DFT results

DFT (r2SCAN) run on CaCo2P2 (space group P4/nmm), (100) surface, 7.7 Å film finished: work function = 3.9 eV
DFT (PBEsol) run on NiZnAl4 (110) (space group I4_1/amd, No. 141), 4.1 Å slab finished: work function = 4.4 eV
DFT (r2SCAN) run on HfZr2CN2 (100) (space group I4/mmm, No. 139), 9.7 Å slab finished: work function = 2.9 eV
r2SCAN+rVV10 run on CoIn6Bi2 (10-10) (space group P-62m, No. 189), 6.9 Å slab finished: work function = 4.3 eV
DFT (r2SCAN) run on RuCo4Ni3 (110) (space group Pmm2, No. 25), 6.1 Å slab (remark: doubtful) finished: work function = 4.9 eV
DFT (PBEsol) run on Sc2SnN (11-20) (space group R-3m, No. 166), 4.9 Å slab finished: work function = 3.0 eV
HLE17 run on Sr2TcO4 (001) (space group I4/mmm, No. 139), 12.8 Å slab (remark: doubtful: the run may have ended in a false, metastable or unconverged electronic or spin state) finished: work function = 3.2 eV
DFT (PBEsol) run on TaCo4Al5 (101) (space group P4/mmm, No. 123), 8.3 Å slab finished: work function = 4.1 eV